DFT results

BaLa4Cr4TiO15 (C2/c) | HSE06 | calculated bandgap energy: 3.42 eV